First-principles data

## 2H-SiC, -1.5% biaxial strain in the (10-10) plane
GFN1-xTB (tight binding) results
elastic strain energy: 7.506 meV atom⁻¹
average in-plane normal stress (+ tensile, − compressive): -7.187 GPa

## Ge$_3$C (P6$_3$mc), +1.5% biaxial strain in the (0001) plane
MACE-MPA-0 (machine-learned potential) results
elastic strain energy: 4.305 meV atom⁻¹
average in-plane normal stress (+ tensile, − compressive): 2.676 GPa

## Mo$_3$WS$_8$ (Imm2), +1% biaxial strain in the (010) plane
GFN1-xTB (tight binding) results
remark: doubtful: it relaxed to a cell whose proportions differ from the given one's by over 8%
elastic strain energy: 2.179 meV atom⁻¹
average in-plane normal stress (+ tensile, − compressive): 1.948 GPa

## InGaO$_3$ (Cm), +0.8% uniaxial strain along [001]
DFT-PBEsol results
elastic strain energy: 0.324 meV atom⁻¹
uniaxial normal stress (compression negative): 1.070 GPa

## Zn2STe (R3m), -1.6% biaxial strain in the (0001) plane
PET-OMAD-S (machine-learned potential) results
elastic strain energy: 4.464 meV atom⁻¹
average in-plane normal stress (+ tensile, − compressive): -1.923 GPa

## Mg$_3$SbBi (P3m1), +1.6% biaxial strain in the (0001) plane, other dimensions held
DFT-PBE results
elastic strain energy: 4.466 meV atom⁻¹
average in-plane normal stress (+ tensile, − compressive): 1.492 GPa

## NiGe$_2$ (Cmce), -1% biaxial strain in the (001) plane
SevenNet-0 (machine-learned potential) results
elastic strain energy: 1.246 meV atom⁻¹
average in-plane normal stress (+ tensile, − compressive): -1.312 GPa

## Sb2SSeTe (R3m, No. 160), -0.75% biaxial strain in the (0001) plane
PBE+D3(BJ) results
elastic strain energy: 0.928 meV atom⁻¹
average in-plane normal stress (+ tensile, − compressive): -0.714 GPa

## InGa$_3$Al$_2$N$_6$ (Cm), +2% biaxial strain in the (001) plane
DFT-PBE results
elastic strain energy: 9.078 meV atom⁻¹
average in-plane normal stress (+ tensile, − compressive): 5.913 GPa

## In3GaTe4, sheet, +3% biaxial strain in its plane
DFT-PBE results
remark: doubtful
elastic strain energy: 10.57 meV atom⁻¹

## beta-tridymite SiO$_2$ (P6$_3$/mmc), +1.6% uniaxial strain along [0001], other dimensions held
PET-OMAD-S (machine-learned potential) results
elastic strain energy: 3.358 meV atom⁻¹
uniaxial normal stress (compression negative): 3.905 GPa

## InGaSb2 (P3m1), -1% uniaxial strain along [11-20]
PET-OMAD-S (machine-learned potential) results
elastic strain energy: 0.544 meV atom⁻¹
uniaxial normal stress (compression negative): -0.565 GPa

## MnCoPdNi (Pmm2), +1.5% biaxial strain in the (100) plane
MACE-MPA-0 (machine-learned potential) results
elastic strain energy: 5.769 meV atom⁻¹
average in-plane normal stress (+ tensile, − compressive): 4.725 GPa

## Nb$_4$As$_3$P (C2), +1.6% biaxial strain in the (010) plane
DFT-r2SCAN results
elastic strain energy: 8.930 meV atom⁻¹
average in-plane normal stress (+ tensile, − compressive): 5.305 GPa

## In$_2$Al$_2$AsSb$_3$ (Pmm2), -1.6% biaxial strain in the (100) plane
PET-OMAD-S (machine-learned potential) results
elastic strain energy: 4.718 meV atom⁻¹
average in-plane normal stress (+ tensile, − compressive): -1.559 GPa

## Sn$_2$Si$_3$Ge$_5$ (R3m), +4.5% shear strain between [010] and [001]
DFT-PBEsol results
elastic strain energy: 6.154 meV atom⁻¹
τ$_{shear}$: 1.829 GPa

## TaMnRuAl (F-43m), -1.5% biaxial strain in the (001) plane, other dimensions held
PET-OMat-S (machine-learned potential) results
elastic strain energy: 9.680 meV atom⁻¹
average in-plane normal stress (+ tensile, − compressive): -7.490 GPa

## ZnTe (F-43m), +1.6% uniaxial strain along [001], other dimensions held
bond-order (force field) results
elastic strain energy: 1.651 meV atom⁻¹
uniaxial normal stress (compression negative): 1.185 GPa

## Nb$_2$AsP$_3$ (Cm), -1.5% uniaxial strain along [001]
DFT-PBE results
elastic strain energy: 2.859 meV atom⁻¹
uniaxial normal stress (compression negative): -3.612 GPa

## alpha-LiAlO$_2$ (R$\bar{3}$m), +1% biaxial strain in the (11-20) plane
DFT (LDA) results
elastic strain energy: 1.526 meV atom⁻¹
average in-plane normal stress (+ tensile, − compressive): 3.605 GPa

## GeSi$_6$C (Pm), +3% biaxial strain in the (010) plane
DFT-PBEsol results
elastic strain energy: 20.32 meV atom⁻¹
average in-plane normal stress (+ tensile, − compressive): 6.068 GPa

## TiTaCo6 (P4/mmm), +1.12% shear strain between [110] and [001]
EAM (force field) results
elastic strain energy: 0.484 meV atom⁻¹
τ$_{shear}$: 1.110 GPa

## CsSr2AsCl2 (P-6m2), +1.5% shear strain between [0001] and [1-100]
MACE-MPA-0 (machine-learned potential) results
elastic strain energy: 0.188 meV atom⁻¹
τ$_{shear}$: 0.113 GPa

## CoFe (Pm$\bar{3}$m), +2% uniaxial strain along [111]
MACE-MPA-0 (machine-learned potential) results
elastic strain energy: 4.940 meV atom⁻¹
uniaxial normal stress (compression negative): 6.681 GPa

## GeS$_2$, 2D slab, +1.5% uniaxial strain in its plane, at right angles to a shortest lattice vector
DFT-PBEsol results
elastic strain energy: 1.736 meV atom⁻¹
2D uniaxial stress σ (positive in tension): 1.152 N/m

## MgZnO$_2$ (R3m), +1% biaxial strain in the (0001) plane
rigid-ion Morse (force field) results
elastic strain energy: 1.709 meV atom⁻¹
average in-plane normal stress (+ tensile, − compressive): 2.283 GPa

## zinc-blende CuCl (F-43m), -1.5% biaxial strain in the (110) plane
DFT-PBEsol results
elastic strain energy: 1.208 meV atom⁻¹
average in-plane normal stress (+ tensile, − compressive): -0.649 GPa

## cubic SrTiO3 (Pm-3m), +1.2% uniaxial strain along [111]
PBE+U results
elastic strain energy: 1.396 meV atom⁻¹
uniaxial normal stress (compression negative): 3.104 GPa

## Co3NiSi8 (Cmmm), +2% uniaxial strain along [010], other dimensions held
GFN1-xTB (tight binding) results
elastic strain energy: 2.886 meV atom⁻¹
uniaxial normal stress (compression negative): 3.089 GPa

## SnGe$_2$Si$_3$N$_8$ (Pm), +2% uniaxial strain along [001]
PET-OMat-S (machine-learned potential) results
elastic strain energy: 3.355 meV atom⁻¹
uniaxial normal stress (compression negative): 4.409 GPa

## PtS (P42/mmc), +2% biaxial strain in the (001) plane, other dimensions held
optB88-vdW results
elastic strain energy: 11.51 meV atom⁻¹
average in-plane normal stress (+ tensile, − compressive): 4.512 GPa

## Cd$_4$SSe$_2$Te (Pmm2), +1% uniaxial strain along [010]
optB88-vdW results
elastic strain energy: 0.367 meV atom⁻¹
uniaxial normal stress (compression negative): 0.385 GPa